AlN(10-10) passivated with one OH group on every outermost Al and one H atom on every outermost N, band of the bend of NH bonded to three Al (the higher in wavenumber of 2 such; one mode per cell) at the reacting site before the step O-H* + MoO2Cl2 → O-MoO2Cl* + HCl, 0.9 nm² supercell by DFT-PBEsol (remark: not checked against measurements) → infrared band strength per cell for out-of-plane polarisation 0.0 km/mol
wurtzite GaN [P63mc], Ir on Ga's site, charge +1, spin 1/2, about Cs symmetry, nucleus: Ga with 4 N at 1.94 to 1.99 Å, 3.25 Å from the atom with the most spin, mean of 2 alike by r²SCAN on HSE06 geometries → CQ(⁶⁹Ga) 12.1 MHz, spin density integrated over the atom's Voronoi cell 0.009 electrons
single F adatom on monolayer MoTe2 by HSE06+D3(BJ)//r²SCAN+rVV10 (remark: not checked against measurements) → adsorption energy relative to the free atom (negative = bound) -2.004 eV
lithium niobate [R3c, no. 161], brittle cleavage parallel to the (10-10) crystallographic plane, LiNbO3-type structure, a corrugated cut whose sides interlock by 0.24 Å, with O outermost on one side and Li and O on the other by DFT-r2SCAN (remark: on a k-mesh that may miss the band edges) → calculated Eg with the two halves rigidly pulled apart by 1.05 Å 1.16 eV, calculated Eg with the two halves rigidly pulled apart by 1.4 Å 0.56 eV, calculated Eg with the two halves rigidly pulled apart by 1.9 Å 0.17 eV, calculated Eg with the two halves rigidly pulled apart by 2.6 Å 0.10 eV, calculated Eg with the two halves rigidly pulled apart by 3.6 Å 0.06 eV
Si0.5Ge0.5(100) with 6.5 O atoms per nm² adsorbed onto its 2×1 phase of doubly Cl-occupied dimers (one Cl on each atom), reaction H2O(g) → O(surface) + H2(g), surface unit cell of 1.23 nm² by rev-vdW-DF2//r²SCAN+rVV10 (remark: r2SCAN+rVV10 missed its lab check on metals; a rebuilt layer, which a real surface needn't reach; one random arrangement of the alloy) → coverage-averaged reaction energy, 0 → this coverage -1.56 eV
bare RuAl(110), ordered monolayer of the phosphonic acid C12H24F3O3P (R-PO(OH)2 → RPO3H* + ½ H2, R = 12,12,12-trifluorododecyl) by optB88-vdW on rev-vdW-DF2 geometries (remark: not checked against measurements; r2SCAN+rVV10's magnetism here may be an artefact; a small difference, which magnifies errors) → incremental reaction energy per added molecule (3.19 → 3.99 nm⁻², negative if exothermic) -2.8 eV
(101) surface of α-cristobalite SiO2 with 4.9 Q³ silanols/nm², band of the O-H stretch of weakly hydrogen-bonded OH bonded to Si (one mode per cell) at the reacting site before the step O-Ru(C5H5)* + H2O + H2O → O-Ru(OH)* + CpH + H2O (earlier: RuCp2 binds at O-H and loses Cp as CpH), 1.6 nm² supercell by DFT-PBEsol (remark: not checked against measurements) → infrared band strength per cell for out-of-plane polarisation 8.2 km/mol
In on Hf's site near the interface of amorphous HfO2 on amorphous InGaZn4O7, 2.0 Å into the amorphous HfO2 from interface 2, at a site bonded to 8 O, Fermi level at the VBM of amorphous InGaZn4O7, against tetragonal In and hcp Hf by HISS (remark: one site in one model; not converged with the cell's size; a hybrid's energy for a metal is a doubtful reference; not checked against measurements) → formation energy (q = -1) 9.72 eV
MgSiO3 in non-crystalline form, one Ar atom, most stable site in a single supercell, center 2.27 Å from the nearest unperturbed host atom, shortest guest–host distance d(Ar–O) = 2.66 Å by r²SCAN on r²SCAN+rVV10 geometries (remark: not checked against measurements; a learned potential made the glass) → insertion energy (from the gas phase, negative when bound) 0.97 eV
CO adsorbed on Al/Co-terminated CoAl(110) precovered with 6.6 O per nm², 0.91 nm² cell by optB88-vdW//rev-vdW-DF2 (remark: the same calculation in rev-vdW-DF2 missed its lab check on clean surfaces; the program warned about an electronic state) → E_ads (negative if bound) -2.24 eV, adsorption energy difference from the bare surface (positive if weaker) -0.01 eV
reaction Rh(EtCp)(cod)* → Rh(cod)* + (EtCp)* on Rh(111) precovered with 1.3 (EtCp) per nm², 1.57 nm² cell, cod: 1,5-cyclooctadiene by rev-vdW-DF2 (remark: this method missed its lab check on clean surfaces' barriers; the path may rise further; any barrier to entering the layer is left out; only an estimate, as no saddle converged) → Ea,app (from the gas-phase reactant) -0.36 eV
Ru(0001) + 1/4 ML O (hcp hollows, 2×2), band of the C-H stretch of CH3 bonded to C (the higher in wavenumber of 2 such; one mode per cell) at the reacting site after the step ZnEt2 → ZnEt* + Et*, 1.0 nm² supercell by DFT-PBEsol (remark: the product may have lower forms) → avg. bond length (stretching bonds) 1.108 Å